Calculated properties

formula  symmetry  system  functional  result
EuZnSiSe4  Ama2, No. 40  under biaxial strain of +0.5% in the (010) plane  LDA  distance from silicon to the furthest atom in its first coordination sphere 2.313 Å; out-of-plane strain normal to (010) -0.253 %
Ge3Si3N8  Pm, No. 6  under biaxial strain of -2.4% in the (100) plane  GGA-PBE  distance from silicon to the furthest atom in its first coordination sphere 1.761 Å; out-of-plane strain normal to (100) 1.922 %
open-framework silicon (Si24)  -  under 8 GPa pressure  GGA-PBE  distance from silicon to the furthest atom in its first coordination sphere 2.347 Å; relative volume variation -8.330 %
SiGe5N8  Pm  +1.5% biaxial strain in the (010) plane  r²SCAN  distance from silicon to the furthest atom in its first coordination sphere 1.784 Å; out-of-plane strain normal to (010) -0.621 %